{"compound": "Ta₃C", "space_group": "R-3m", "method": "PBEsol", "atomic volume [Å³/atom]": 14.8}
{"compound": "Fe₆CoGe", "space_group": "R-3m", "method": "r²SCAN", "formation energy from the elements [eV atom⁻¹]": -0.09}
{"compound": "Sc2GeTe4", "space_group": "C2/m", "method": "vdW-DF-cx", "magnetic moment per atom [μB per atom]": 0.00}
{"compound": "Mg3V2O8", "space_group": "Cmce", "method": "DD-r²SCANH", "calculated energy gap [eV]": 6.31, "experiment": "optical gap = 3.85 eV (fundamental absorption boundary, optical absorption)"}
{"compound": "fingerite (Cu₁₁V₆O₂₆)", "method": "r²SCAN+U", "magnetic moment per atom [μB per atom]": 0.00}
{"compound": "NdNi₆Ge₄", "space_group": "P-6m2", "method": "r²SCAN", "K0 [GPa]": 160}
{"compound": "Ca5MnO6", "space_group": "C2/m", "method": "r²SCANh", "calculated energy gap [eV]": 3.96}
{"compound": "Sc7NbV8O32", "space_group": "C2", "system": "(010) surface", "method": "r²SCAN", "remark": "may be polar", "surface energy per unit area [J/m2]": 0.59}
{"compound": "orthorhombic perovskite BiInO₃", "space_group": "Pna2₁", "method": "the study of doping limits (r²SCAN+rVV10, against HSE06's band edges)", "n-type doping limit below the conduction band minimum [eV]": 1.33, "p-type pinning energy relative to the VBM [eV]": 0.99}
{"compound": "LuSc₇In₂₄S₄₈", "space_group": "R3", "method": "r²SCANh", "magnetic moment per atom [μB per atom]": 0.00}
{"compound": "Bi₄Si₃O₁₂", "space_group": "I-43d", "method": "r²SCAN+rVV10", "ρ [g/cc]": 6.87, "ΔE vs. competing phases [meV/atom]": -18, "cohesive energy [eV atom⁻¹]": 5.32, "experiment": "density = 6.6 g/cm³ (eulytite)"}
{"compound": "Ga₂Al₂TiO₈", "space_group": "C2/m", "method": "HSE06", "calculated min. direct gap [eV]": 4.22}